DFT results

Crystal; Symmetry; Case; Functional; Remark; Result
Bi adatom defect on a suspended 1T-HfSe2 monolayer; -; -; HSE06; "depends on the cell's size; such values missed their lab check"; "E(0/-) - E_VBM 1.47 eV; E_CBM - E(0/-) -0.11 eV; CTL (0/-1) w.r.t. vacuum -4.67 eV"
the reaction CHCHCHCCHO* + O* → CHCHCHCCO* + OH* on Cu(111); -; -; optB88-vdW//rev-vdW-DF2; not checked against measurements; energy of reaction with all species adsorbed separately -0.03 eV
InGaZnO4 in the amorphous phase; -; "O atom (bonded to 1 In, 1 Ga and 1 Zn; 3.79 Å from the defect) at an O vacancy (charge 0; the missing O was bonded to 2 In and 1 Ga; nearest metals Ga at 1.7 Å, In at 1.9 Å, In at 2.7 Å, In at 3.5 Å and In at 3.6 Å)"; r2SCAN; "not checked against measurements; a learned potential made the glass; with the core hole its sign may differ"; "initial-state contribution to the O 1s binding energy shift from the average over O atoms in the defect-free film -0.34 eV; O 1s binding energy shift without final-state effects, relative to the same atom in the absence of the defect 0.15 eV"
amorphous ternary oxide containing gallium and zinc in a mole ratio of 1 to 5; -; "O atom (neighbours Ga at 1.88 Å (which has 4 O), Zn at 1.96 Å (4 O), Zn at 2.09 Å (4 O), Zn at 2.18 Å (4 O); 2.66 Å from the defect) at an O vacancy (charge +2; the missing O was bonded to 1 Ga and 2 Zn; nearest metals Zn at 2.3 Å, Zn at 2.6 Å, Zn at 2.7 Å, Zn at 2.7 Å and Ga at 3.1 Å)"; r2SCAN ΔSCF; "not checked against measurements; a learned potential made the glass; includes a lasting rearrangement of the glass; without the cell's charged background, about 0.2 eV higher per unit of positive charge"; O 1s core-level binding energy shift relative to the O average in the defect-free film 0.28 eV
α-cristobalite SiO2(101) with a single-silanol density of 4.9 nm⁻²; -; band of the O-H stretch of weakly hydrogen-bonded OH bonded to Si (one mode per cell) at the reacting site before the step O-H* + SiH3(NiPr2) → O-SiH3* + HNiPr2, A_cell = 1.6 nm²; r2SCAN+rVV10; -; "average length of the stretching bonds 0.968 Å; longitudinal Cartesian force constant between the bonded atoms 47.1 eV/Å²; HB length (H...O) 2.30 Å"
Cl-covered Si(111); -; "reaction H2(g) + Cl* → H* + HCl(g) (exchange with a surface group; the two bonds swap partners) at a surface Si atom, 1.15 nm² cell"; r2SCAN+rVV10; "not checked against measurements; a higher saddle may lie on the way"; "activation barrier relative to the adsorbed state 2.25 eV; TS energy vs. separated reactants 2.22 eV; barrier for the back reaction of the adsorbed products 1.64 eV"
H_i in a-In-Ga-O (In:Ga = 1:2); -; charge -1, hydroxyl O bonded to Ga at 1.87 and 2.00 Å, next O at 1.89 Å from H; r2SCAN; "a learned potential made the glass; this method's wavenumbers just missed their lab check"; "harmonic O–H bond-stretching wavenumber 3421 cm-1; O-H bond length 0.982 Å; q_Bader(H) 0.62 e"
amorphous In-Ga-Zn oxide (In:Ga:Zn = 1:1:4); -; "In atom (neighbours O at 2.06, 2.14, 2.15, 2.16 and 2.36 Å; nearest metal Zn at 2.99 Å; 5.03 Å from the defect) at an O vacancy (charge +1; the missing O was bonded to 4 Zn; nearest metals Zn at 1.9 Å, Zn at 2.1 Å, Zn at 2.3 Å, Zn at 3.1 Å and In at 3.5 Å)"; LAK on r2SCAN geometries; "a learned potential made the glass; this form is never the stable one in HSE06"; "integrated s spin density within the atom's PAW sphere 0.002 electrons; p-orbital spin population in the atom's PAW sphere 0.001 electrons; net spin of d character in the atom's projector augmented-wave sphere 0.000 electrons"
Rh; Fm-3m; [11-2]-oriented open step edge on the (111) face, unreconstructed monatomic step, vicinal (132) surface, terrace width 5.3 Å, Rh atom with coordination number 8 (cutoff 3.20 Å); PBEsol; -; "outward displacement from the bulk position normal to the vicinal surface -0.10 Å; mean bond-length relaxation (d − d_bulk)/d_bulk -1.4 %; occupied d-band center relative to the Fermi level -2.51 eV"
gaseous GaH3(AsH3); -; name: (arsine)trihydridogallium; binary-encounter-Bethe (BEB) theory on Hartree-Fock orbitals with an ωB97M-V threshold; not checked against measurements; "maximum total electron-impact ionization cross section 9.48 Å²; electron ionization (EI) cross-section peak energy 62 eV"
RuCp2 adsorbed on a free monolayer of WS2; -; intact molecule, surface coverage 0.72 nm^-2; RPBE-D3//r2SCAN+rVV10; not checked against measurements; adsorption energy (negative if bound) -0.48 eV
electron-impact cracking of ZnF2 gas to ZnF⁺ + F + 2e⁻; -; -; B2GP-PLYP-D3(BJ)//ωB97X-D3(BJ); not checked against measurements; minimum energy thermochemically required for the reaction at 0 K 14.52 eV